Crystal  Symmetry  System  Theory  Result
hexagonal Mn2Sn  P-62m  opposite spins on successive (0001) layers  DFT (PBEsol)  lattice constant a 7.460 Å; lattice constant c 2.942 Å; density 8.032 g/cm³; mean distance to the nearest neighbour 2.662 Å
trigonal MoCr3Al2C2  P3m1  -  TM  density of states within about 0.2 eV of the Fermi level 0.720 states/eV per atom